Simulation summary

When the gas-phase reaction Hf(CH3)2Cp2 + cyclo[CH2SiH2CH2SiH2] → Hf(CH2SiH2CH2SiH2CH3)(CH3)Cp2 (second reactant: a molecular model of a carbosilane ring of two Si; surface modeled: a low-k organosilicate) is calculated with ωB97M-V//ωB97X-D3(BJ) (remark: not checked against measurements; another of the model's groups binds in the highest saddle, which may lie too low), the ΔH‡(298 K) relative to separated reactants on the singlet surface is 150.5 kJ/mol.
When the 11 O atoms (those within 4 Å of the defect) at interstitial H (charge -1; as H on metal; nearest metals In at 1.7 Å, Ga at 2.4 Å, In at 2.6 Å, In at 3.1 Å and In at 3.2 Å) in amorphous-phase InGaZnO₄ is calculated with r2SCAN (remark: not checked against measurements; a learned potential made the glass; usually not the lowest form at this charge; without the cell's charged background, about 0.2 eV higher per unit of positive charge), the mean O 1s ΔBE (initial state, same atoms, defective minus defect-free) is -0.23 eV.
We ran r2SCAN on r2SCAN+rVV10 geometries on a surface C atom (bonded to 3 H, and to C of the adsorbate; 2.2 Å above the adsorbate-free surface's top heavy atom) beside reacted hexafluorobutadiene (split into C5H3F5 (with CH3 from the slab, with no bond to the surface) and F (on Si)) on am-SiO₂ with a surface concentration of 4.1 Si-CH₃ moieties per nm² (coverage 0.69 × 10¹⁴ cm⁻²) (remark: one small patch, and a learned potential made the glass; other products may be lower) and found that its Q_Bader of C (ground state) is 0.10 e and its Q_Bader of C (final state, incl. core-hole charge) is -1.09 e.
When XeF₂-adsorbed hydroxylated bixbyite Y₂O₃ (111) surface, 3.1 bridging OH groups/nm² (coverage 0.52 per nm², reacted: split into Xe (on Y) and 2 × F (on Y), 2 Xe-F bonds opened) is calculated with rev-vdW-DF2//r2SCAN+rVV10 (remark: not checked against measurements; other products may be lower), the adsorption energy of the reacted state relative to the gas-phase molecule (negative if exothermic) is -3.36 eV.
When an O atom (bonded to 2 In and 1 Ga at 1.87 to 2.10 Å) in amorphous phase of In-Ga-Zn-O with 2:1:1 cation stoichiometry (pristine, quenched model 6) is calculated with LAK on r2SCAN geometries (remark: such values missed their lab check; a learned potential made the glass), the ¹⁷O C_Q is 4.36 MHz.
We ran r2SCAN+SOC + Boltzmann transport with a constant mean free path on La1 Mg1 Si2 (space group I4₁/amd) (structure optimized with r2SCAN) (remark: the same calculation in r2SCAN missed its lab check; so anisotropic that a polycrystal's value can lie far from the mean) and found that its apparent Hall density at T = 295 K based on the magnitude of the average RH is 2.34 ×10²² cm⁻³ and its Hall mobility per nanometre of carrier mean free path (T = 295 K) is 0.802 cm² V⁻¹ s⁻¹.
We ran harmonic transition-state theory on RPBE//rev-vdW-DF2 on CCN* dissociation into CN* and C* on the Al-terminated Al₃Ta(110) surface (remark: the saddle has no imaginary mode on a rigid slab; the barrier may be too low, as DFT didn't follow the whole path) and found that its 200 °C forward rate constant, log10(k/s⁻¹) is -11.3, its 300 °C forward rate constant, log10(k/s⁻¹) is -7.2, its 400 °C forward rate constant, log10(k/s⁻¹) is -4.2 and its log10 of the reverse reaction rate per site in s⁻¹ at unit coverages and 300 °C is 5.2.
We ran LAK ΔSCF on r2SCAN geometries on a Zn atom (neighbours O at 1.91, 1.92 and 1.95 Å; H at 1.66 Å; nearest metal Zn at 2.81 Å; 1.66 Å from the defect) at an O vacancy holding two H (charge 0; as two H on metals; the missing O was bonded to 2 Ga and 1 Zn; nearest metals Ga at 1.8 Å, Zn at 2.0 Å, Zn at 2.5 Å, Zn at 2.6 Å and Zn at 3.5 Å) in amorphous gallium zinc oxide with an atomic Ga:Zn ratio of 1:2 (remark: not checked against measurements; a learned potential made the glass; includes a lasting rearrangement of the glass) and found that its ΔEB(Zn 2p) with respect to the pristine-film Zn average is -0.38 eV.